Simulation summary

tetragonal Ba1 Ir1 P1 in P4/nmm, No. 129 by DFT (r2SCAN) => formation energy -0.93 eV/atom